First-principles data

Q: What does r2SCAN+rVV10 give for the band of the O-H stretch of hydrogen-bonded OH bonded to Si (the 2nd highest in wavenumber of 3 such; one mode per cell) at the reacting site after the step O-H* + SiMe3(NMe2) → O-SiMe2(NMe2)* + CH4 on amorphous SiO₂ with 4.1 OH/nm² (in-plane cell area of 1.5 nm²) (remark: one small patch, and a learned potential made the glass; the product may have lower forms)?
A: The mean length of the stretching bonds is 0.983 Å and the hydrogen-bond length from H to O is 1.66 Å.

Task: estimate the rev-vdW-DF2//r2SCAN+rVV10 result for the reaction In (adatom) + Ga (top layer) → In (top layer) + Ga (adatom) (incorporation of an adatom) on clean GaN(11-20) (1.14 nm² cell) (remark: not checked against measurements; includes a rearrangement of the surface).
Answer: incorporation energy (negative if favourable) 1.03 eV

Task: estimate the optB88-vdW//rev-vdW-DF2 result for CH₃C(CH)NCCH₃ adsorbate on CoSi₂(111), Si-terminated (remark: the same calculation in rev-vdW-DF2 missed its lab check).
Answer: formation energy (against CH4(g), NH3(g) and H2(g)) 4.84 eV

Task: estimate the r2SCAN+rVV10 result for layered hexagonal AlN doped with 16.7 cat% Sc, held flat (lattice-matched in plane to wurtzite (0001), biaxially strained by 0%, one SQS supercell (Al₄₀Sc₈N₄₈)).
Answer: mean Bader charge of Al 2.52 e, mean Bader charge of Sc 1.85 e and mean Bader charge of N -2.41 e